A surface Rh atom (bonded to 9 Rh, and to N of the adsorbate; 0.1 Å above the adsorbate-free surface's top heavy atom; one of 2 alike) beside intact adsorbed NH2 on bare Rh(111) (coverage 1.01 per nm²) was studied in r2SCAN on r2SCAN+rVV10 geometries, where its ground-state Bader charge of Rh equals 0.12 e and its final-state Bader charge of Rh, including the core-hole charge equals 0.00 e. one rhodium atom on an unsupported 1T-phase TiS₂ monolayer with one sulfur vacancy on the upper side (deposited from above, final relaxed position) was studied in r2SCAN+rVV10, where its Bader charge on the Rh atom equals -0.03 e, its site-projected moment of Rh (Hirshfeld scheme) equals 0.03 μB, its spin moment of the whole cell (N↑ − N↓) equals 0.99 μB, its shortest Rh–Ti distance d_min equals 2.25 Å and its shortest Rh–S distance d_min equals 2.29 Å. Within r²SCAN, interstitial Rh in amorphous Ni₅₀Zr₅₀ (atom relaxed after insertion at the largest voids, unweighted mean over sites) (remark: a learned potential made the glass) is found to have a Bader charge of Rh at its equilibrium site of -1.46 e, a V_Bader(Rh) at the energy minimum of 21.2 Å^3, a local magnetic moment of Rh in the relaxed position of 0.0 μB and a nearest-neighbor distance of Rh in the relaxed structure of 2.55 Å. Rh on the Si site in TiSi₂ (space group Fddd) was studied in r²SCAN, where its Bader charge on Rh equals -1.02 e, its Rh magnetic moment equals 0.0 μB, its trace of the relaxation volume tensor equals 3.9 Å^3, its closest Rh-Si contact equals 2.51 Å and its closest Rh-Ti contact equals 2.61 Å. Within r2SCAN+rVV10, one Rh atom on free-standing monolayer 1H-MoS2 with a vacancy of one Mo and all its six S neighbours (where it lands) is found to have a Bader charge on the Rh atom of -0.54 e, a site-projected moment of Rh (Hirshfeld scheme) of 0.05 μB, a spin moment of the whole cell (N↑ − N↓) of 1 μB and a shortest Rh–Mo distance d_min of 2.43 Å. Within r²SCAN, Rh substituting for Nb at the (112) coherent twin boundary in Nb (space group Im-3m) (with an in-plane translation away from the ideal structure) is found to have a Bader charge of Rh at the site nearest the fault plane of -1.48 e, a d_min(Rh–X) at the site nearest the fault plane, X = any neighboring atom of 2.778 Å, a net atomic charge of Rh from Bader analysis, far from the fault of -1.52 e, a distance between Rh and its closest neighboring atom, far from the fault of 2.819 Å and a V_rel (far from the fault) of -5.7 Å^3. an extra Rh atom in organosilicate glass (SiCOH) with one methyl group to each Si (in charge state 0, mean value across supercells) was studied in r²SCAN (remark: the glass is a bond-switching model), where its Bader charge of Rh in the initial state of the migration equals -0.24 e, its total magnetic moment in the initial state of migration equals 1 μB, its first-neighbor distance of Rh at the starting point of the migration path equals 2.03 Å and its host strain energy at the start of the migration path equals 4.10 eV. Within r²SCAN, Rh substituted at the W position in non-crystalline Ta₄₀W₃₅Si₂₅ (average over sites) (remark: a learned potential made the glass) is found to have a Bader charge on the Rh atom of -1.19 e, a volume of the Bader basin of Rh of 18.0 Å^3, an atomic magnetic moment of Rh of 0.0 μB and a minimum interatomic distance to Rh of 2.38 Å. Within r²SCAN, Rh substituted at the Ru position in non-crystalline Ru₇₀Ta₃₀ (average over sites) (remark: a learned potential made the glass) is found to have a Bader charge on the Rh atom of -0.65 e, a volume of the Bader basin of Rh of 15.5 Å^3, an atomic magnetic moment of Rh of 0.0 μB and a minimum interatomic distance to Rh of 2.52 Å. one Rh atom on a substrate-free 1H-WS₂ single layer with an isolated S vacancy in the upper atomic plane of S (deposited from above, final relaxed position) was studied in r2SCAN+rVV10, where its Bader charge on the Rh atom equals -0.15 e, its site-projected moment of Rh (Hirshfeld scheme) equals 0.78 μB, its spin moment of the whole cell (N↑ − N↓) equals 1 μB and its shortest Rh–W distance d_min equals 2.56 Å. a single Rh impurity atom in fluorosilicate glass (FSG) (SiOF) with 7% F (q = +2, average of the lowest-energy sites of the cells) was studied in r²SCAN (remark: the glass is a bond-switching model), where its Bader charge on the Rh atom equals 1.14 e and its spin moment of the whole cell (N↑ − N↓) equals 1 μB. Within r²SCAN, interstitial Rh in amorphous Ti₄₇N₃₃O₂₀ (atom relaxed after insertion at the largest voids, unweighted mean over sites) (remark: a learned potential made the glass) is found to have a Bader charge of Rh at its equilibrium site of -0.47 e, a V_Bader(Rh) at the energy minimum of 18.8 Å^3, a local magnetic moment of Rh in the relaxed position of 0.0 μB and a nearest-neighbor distance of Rh in the relaxed structure of 2.04 Å. Within r2SCAN+rVV10, one Rh atom on free-standing pristine graphene, at 2% biaxial tension (where it lands) is found to have a Bader charge on the Rh atom of 0.35 e, a site-projected moment of Rh (Hirshfeld scheme) of 0.86 μB, a spin moment of the whole cell (N↑ − N↓) of 1 μB and a shortest Rh–C distance d_min of 2.27 Å. Within r²SCAN, an extra Rh atom in amorphous Ni50Ta50 (relaxed from the largest voids, mean over sites) (remark: a learned potential made the glass) is found to have a Bader charge of Rh at its equilibrium site of -1.15 e, a V_Bader(Rh) at the energy minimum of 17.5 Å^3, a local magnetic moment of Rh in the relaxed position of 0.0 μB and a nearest-neighbor distance of Rh in the relaxed structure of 2.48 Å. Rh on W's site at the top of the slip by 1/2[1-11] on (110) in W (space group Im-3m) was studied in r²SCAN, where its Bader charge of Rh at the site nearest the fault plane equals -0.86 e, its d_min(Rh–X) at the site nearest the fault plane, X = any neighboring atom equals 2.67 Å, its net atomic charge of Rh from Bader analysis, far from the fault equals -0.85 e, its distance between Rh and its closest neighboring atom, far from the fault equals 2.766 Å and its V_rel (far from the fault) equals -1.6 Å^3. an extra Rh atom in amorphous Pd80Si20 (relaxed from the largest voids, mean over sites) was studied in r²SCAN (remark: a learned potential made the glass), where its Bader charge of Rh at its equilibrium site equals -0.46 e, its V_Bader(Rh) at the energy minimum equals 16.0 Å^3, its local magnetic moment of Rh in the relaxed position equals 0.0 μB and its nearest-neighbor distance of Rh in the relaxed structure equals 2.32 Å. 1T-ZrS₂ monolayer, free-standing, with adjacent upper-face and lower-face S vacancies at minimum separation and one Rh atom (where the adatom comes to rest) was studied in r2SCAN+rVV10, where its Bader charge on the Rh atom equals -1.01 e and its shortest Rh–Zr distance d_min equals 2.54 Å. Within r²SCAN, interstitial Rh in amorphous Al₂O₃ (q = +3, average of the lowest-energy sites of the cells) (remark: a learned potential made the glass) is found to have a Bader charge on the Rh atom of 1.29 e and a spin moment of the whole cell (N↑ − N↓) of 0 μB. Rh/h-BN free-standing monolayer with a pentagon-heptagon grain boundary, tilt angle 21.8°, homoelemental B-B bonds (one Rh atom) (deposited from above, final relaxed position) was studied in r2SCAN+rVV10, where its Bader charge on the Rh atom equals -0.38 e, its site-projected moment of Rh (Hirshfeld scheme) equals 0.88 μB, its spin moment of the whole cell (N↑ − N↓) equals 1 μB and its shortest Rh–B distance d_min equals 1.97 Å. Rh substituting for Ta at the (112) coherent twin boundary in Ta (space group Im-3m) (with an in-plane translation away from the ideal structure) was studied in r²SCAN, where its Bader charge of Rh at the site nearest the fault plane equals -1.43 e, its d_min(Rh–X) at the site nearest the fault plane, X = any neighboring atom equals 2.788 Å, its net atomic charge of Rh from Bader analysis, far from the fault equals -1.48 e, its distance between Rh and its closest neighboring atom, far from the fault equals 2.821 Å and its V_rel (far from the fault) equals -5.4 Å^3. Within r²SCAN, an extra Rh atom in hydrogenated amorphous silicon carbonitride (SiCN:H) with 39% H (charge 0, mean over cells) (remark: the glass is a bond-switching model) is found to have a Bader charge on the rhodium (Rh) atom at the migration transition state of -0.17 e, a total magnetic moment at the transition state of migration of 1 μB, a dNN(Rh) at the migration transition state of 1.82 Å and an E_strain(TS) of the amorphous host, migration of 1.52 eV. Within r²SCAN, an interstitial Rh impurity in hydrogenated silicon nitride dielectric (amorphous SiN:H, [H] = 20 at.%) (q = -1, average of the lowest-energy sites of the cells) (remark: the glass is a bond-switching model) is found to have a Bader charge on the Rh atom of -0.71 e and a spin moment of the whole cell (N↑ − N↓) of 0 μB. Rh substituted at the Ta position in non-crystalline Ir₄₅Ta₅₅ (average over sites) was studied in r²SCAN (remark: a learned potential made the glass), where its Bader charge on the Rh atom equals -0.84 e, its volume of the Bader basin of Rh equals 16.4 Å^3, its atomic magnetic moment of Rh equals 0.0 μB and its minimum interatomic distance to Rh equals 2.60 Å. Rh on W's site in amorphous W2N (mean over sites) was studied in r²SCAN (remark: a learned potential made the glass), where its Bader charge on the Rh atom equals -0.74 e, its volume of the Bader basin of Rh equals 16.8 Å^3, its atomic magnetic moment of Rh equals 0.0 μB and its minimum interatomic distance to Rh equals 2.40 Å.